First-principles data

Sc in place of one Ta atom 1.2 Å below the Si-terminated TaSi2(10-12) surface / rev-vdW-DF2 (remark: this method missed its lab check on pure metals) / substitution energy of Sc for Ta relative to bulk Sc and bulk Ta: -0.53 eV / energy of the impurity at this site relative to the same kind of site 4.2 Å deep (negative means more stable here): -0.85 eV
Hf in place of one Mo atom in the top plane of the Mo(100) surface / r²SCAN+rVV10 on rescaled rev-vdW-DF2 geometries (remark: the same calculation in rev-vdW-DF2 missed its lab check on pure metals) / substitution energy of Hf for Mo relative to bulk Hf and bulk Mo: -1.17 eV / energy of the impurity at this site relative to the same kind of site 4.6 Å deep (negative means more stable here): -1.12 eV
substitutional Ag at the Ru site 4.2 Å below the Al/Ru-terminated RuAl(110) surface / RPBE on rescaled rev-vdW-DF2 geometries (remark: the same calculation in rev-vdW-DF2 missed its lab check on pure metals) / substitution energy of Ag for Ru relative to bulk Ag and bulk Ru: 0.74 eV
Au on Zr's site in amorphous Ru50Zr50, mean over sites / PBEsol on r²SCAN geometries (remark: not checked against measurements; a learned potential made the glass; only 1 site gave a value) / substitutional formation energy referenced to bulk Au and bulk Zr: 1.08 eV
Sc in place of one Si atom 0.3 Å below the Si-terminated C49-TiSi2(021) surface, axes a < c < b / rev-vdW-DF2 (remark: this method missed its lab check on pure metals; the real surface would probably be partly covered by its own adatoms) / substitution energy of Sc for Si relative to bulk Sc and bulk Si: -0.30 eV / energy of the impurity at this site relative to the same kind of site 5.1 Å deep (negative means more stable here): -1.62 eV
substitutional Cu at a site 2.3 Å below the Ru(101̄1) surface / rev-vdW-DF2 (remark: this method missed its lab check on pure metals) / substitution energy of Cu for Ru relative to bulk Cu and bulk Ru: 1.11 eV / energy of the impurity at this site relative to the same kind of site 4.4 Å deep (negative means more stable here): 0.22 eV
As in place of one Ni atom in the top plane of the ferromagnetic Ni(100) surface / RPBE on rescaled rev-vdW-DF2 geometries (remark: the same calculation in rev-vdW-DF2 missed its lab check on pure metals) / As-for-Ni substitutional energy with μ(As) = E(AsH₃, gas) − (3/2)E(H₂, gas) and μ(Ni) = E(FM bulk Ni) per atom: -1.97 eV / energy of the impurity at this site relative to the same kind of site 5.2 Å deep (negative means more stable here): -1.17 eV
Si-terminated hexagonal MoSi₂(101̄1) with Rh in place of one Si atom in the top plane / RPBE on rescaled rev-vdW-DF2 geometries (remark: the same calculation in rev-vdW-DF2 missed its lab check on pure metals) / substitution energy of Rh for Si relative to bulk Rh and bulk Si: 0.61 eV / energy of the impurity at this site relative to the same kind of site 4.5 Å deep (negative means more stable here): -0.78 eV